{"formula": "GaGeSc2", "sg": "P21/m", "xc": "r²SCAN", "per-atom electron population of the occupied Ge(4s) states": 1.3, "normalized first moment of the occupied Ge 4s projected density of states about E_F [eV]": -8.80, "per-atom electron population of the occupied Ge(4p) states": 3.2, "normalized first moment of the occupied Ge 4p projected density of states about E_F [eV]": -2.82}
{"formula": "Ca2Cr(PO4)2·2H2O", "sg": "P-1", "xc": "r2SCAN+U", "per-atom electron population of the occupied O(2p) states": 5.1, "occupied O 2p band centre relative to the VBM [eV]": -5.42}
{"formula": "Pt5TlAs", "sg": "P4/mmm", "xc": "r²SCAN", "per-atom electron population of the occupied Pt(5d) states": 9.0, "normalized first moment of the occupied Pt 5d projected density of states about E_F [eV]": -3.33, "per-atom electron population of the occupied Tl(6s) states": 1.3, "normalized first moment of the occupied Tl 6s projected density of states about E_F [eV]": -7.72, "per-atom electron population of the occupied Tl(6p) states": 2.1, "normalized first moment of the occupied Tl 6p projected density of states about E_F [eV]": -4.70}
{"formula": "Se6Tl8U", "sg": "R-3", "xc": "r2SCAN+rVV10", "per-atom electron population of the occupied Tl(6s) states": 1.8, "occupied Tl 6s band centre relative to the VBM [eV]": -5.00, "per-atom electron population of the occupied Tl(6p) states": 1.1, "per-atom electron population of the occupied U(6d) states": 2.3, "per-atom electron population of the occupied U(5f) states": 2.9, "occupied U 5f band centre relative to the VBM [eV]": -0.62}
{"formula": "AuPd", "sg": "P2/m", "xc": "r²SCAN", "per-atom electron population of the occupied Pd(4d) states": 9.4, "normalized first moment of the occupied Pd 4d projected density of states about E_F [eV]": -1.99, "per-atom electron population of the occupied Au(5d) states": 9.7, "normalized first moment of the occupied Au 5d projected density of states about E_F [eV]": -3.87}
{"formula": "InPt2SnSr", "sg": "P21/m", "xc": "r²SCAN", "per-atom electron population of the occupied Sn(5s) states": 1.5, "normalized first moment of the occupied Sn 5s projected density of states about E_F [eV]": -7.84, "per-atom electron population of the occupied Sn(5p) states": 2.9, "normalized first moment of the occupied Sn 5p projected density of states about E_F [eV]": -3.44}
{"formula": "Ac2FeO7Sb", "sg": "Imma", "xc": "r2SCAN+U", "per-atom electron population of the occupied Fe(3d) states": 5.6, "occupied Fe 3d band centre relative to the VBM [eV]": -5.68, "per-atom electron population of the occupied Ac(6d) states": 1.0, "occupied Ac 6d band centre relative to the VBM [eV]": -2.78, "per-atom electron population of the occupied Ac(5f) states": 0.4, "occupied Ac 5f band centre relative to the VBM [eV]": -2.32}
{"formula": "La2Pd21Si6", "sg": "Fm-3m", "xc": "r²SCAN", "per-atom electron population of the occupied La(5d) states": 2.0, "normalized first moment of the occupied La 5d projected density of states about E_F [eV]": -3.03, "per-atom electron population of the occupied La(4f) states": 0.2, "normalized first moment of the occupied La 4f projected density of states about E_F [eV]": -2.60, "per-atom electron population of the occupied Pd(4d) states": 9.3, "normalized first moment of the occupied Pd 4d projected density of states about E_F [eV]": -3.11}
{"formula": "CuGa", "sg": "P6/mmm", "xc": "r²SCAN", "per-atom electron population of the occupied Cu(3d) states": 9.7, "normalized first moment of the occupied Cu 3d projected density of states about E_F [eV]": -3.91, "per-atom electron population of the occupied Ga(4s) states": 1.3, "normalized first moment of the occupied Ga 4s projected density of states about E_F [eV]": -6.56, "per-atom electron population of the occupied Ga(4p) states": 2.3, "normalized first moment of the occupied Ga 4p projected density of states about E_F [eV]": -3.73}
{"formula": "AuCuGe2Y", "sg": "I-4m2", "xc": "r²SCAN", "per-atom electron population of the occupied Ge(4s) states": 1.4, "normalized first moment of the occupied Ge 4s projected density of states about E_F [eV]": -9.64, "per-atom electron population of the occupied Ge(4p) states": 3.2, "normalized first moment of the occupied Ge 4p projected density of states about E_F [eV]": -3.96}
{"formula": "CdMgSSe", "sg": "P3m1", "xc": "r2SCAN+rVV10", "per-atom electron population of the occupied Cd(4d) states": 10, "occupied Cd 4d band centre relative to the VBM [eV]": -7.33, "per-atom electron population of the occupied Se(4p) states": 5.4, "occupied Se 4p band centre relative to the VBM [eV]": -1.48, "per-atom electron population of the occupied S(3p) states": 5.3, "occupied S 3p band centre relative to the VBM [eV]": -1.80}
{"formula": "I8LiSc3", "sg": "R-3m", "xc": "r2SCAN+rVV10", "per-atom electron population of the occupied Sc(3d) states": 1.8, "normalized first moment of the occupied Sc 3d projected density of states about E_F [eV]": -3.21, "per-atom electron population of the occupied I(5p) states": 5.4, "normalized first moment of the occupied I 5p projected density of states about E_F [eV]": -4.41}
{"formula": "Au2Br8KPu", "sg": "P-1", "xc": "r2SCAN+rVV10", "per-atom electron population of the occupied K(3p) states": 6.0, "occupied K 3p band centre relative to the VBM [eV]": -12.38, "per-atom electron population of the occupied Au(5d) states": 9.6, "occupied Au 5d band centre relative to the VBM [eV]": -2.61, "per-atom electron population of the occupied Pu(6d) states": 2.3, "per-atom electron population of the occupied Pu(5f) states": 5.0}
{"formula": "BiU2N2", "sg": "I4/mmm", "xc": "r²SCAN", "per-atom electron population of the occupied U(5f) states": 2.8, "normalized first moment of the occupied U 5f projected density of states about E_F [eV]": -1.29, "per-atom electron population of the occupied N(2p) states": 3.6, "normalized first moment of the occupied N 2p projected density of states about E_F [eV]": -4.04}
{"formula": "ScMgPt5Si2", "sg": "P4/mmm", "xc": "r²SCAN", "per-atom electron population of the occupied Sc(3d) states": 1.7, "normalized first moment of the occupied Sc 3d projected density of states about E_F [eV]": -2.86, "per-atom electron population of the occupied Pt(5d) states": 9.1, "normalized first moment of the occupied Pt 5d projected density of states about E_F [eV]": -3.76, "per-atom electron population of the occupied Si(3p) states": 3.0, "normalized first moment of the occupied Si 3p projected density of states about E_F [eV]": -4.75}
{"formula": "Sr6Pd2O", "sg": "P21/c", "xc": "r²SCAN", "per-atom electron population of the occupied Pd(4d) states": 9.7, "normalized first moment of the occupied Pd 4d projected density of states about E_F [eV]": -2.75, "per-atom electron population of the occupied O(2p) states": 5.4, "normalized first moment of the occupied O 2p projected density of states about E_F [eV]": -4.25}